crystal & symmetry & system & theory & computed band gap [eV] \\
\hline
Mg2Ge2NSb3 & C2 & - & HSEsol & 0.34 \\
Hf2ZrTiO8 (hafnium zirconium titanium oxide) & C2/m & +1.5% equibiaxial strain in (001), other strain components zero & GAM & 2.36 \\